r2SCAN shifted to the HSE06 gap gives monoclinic RbGaH$_2$AsO$_4$F$_3$ (space group C2/c) a principal refractive index at 589 nm (axis inclined 44° to c) of 1.51, an index of refraction for b-polarized light (589 nm) of 1.53 and a principal refractive index at 589 nm (14° from a) of 1.56. r2SCAN shifted to the HSE06 gap predicts that orthorhombic PrV$_2$O$_6$(IO$_3$) (space group Pbcm) has an index of refraction for a-polarized light (589 nm) of 2.15, an index of refraction for b-polarized light (589 nm) of 2.18 and a n (E ∥ c, λ = 589 nm) of 2.11.